DFT results

Q: What does LAK on r2SCAN geometries give for GaSb (F-43m) with 6.25% of the Ga atoms replaced by Ge (1.1×10²¹ cm⁻³) (periodic array of neutral dopants, at the undoped r2SCAN+rVV10 lattice, no spin-orbit coupling) (remark: not checked against measurements; the mass is rough, as the band is strongly mixed)?
A: The v_doped/v_undoped (band velocity at the Fermi surface, supercell folding corrected) is 0.99.

Task: estimate the hybrid DFT (HSE06) result for the point defect K_{Ga} in beta-Ga2O3 (on the Ga site with 6 O neighbours at a mean 2.00 Å, net spin 0 μB at charge 0 and 1 μB at charge -1) (remark: a lower electronic state was found; one charge is never the lowest (negative U); the host also self-traps holes; such barriers missed their lab check, and real ones can be far lower).
Answer: classical hole-capture energy barrier from the crossing of the configuration-coordinate curves, initial charge -1 0.38 eV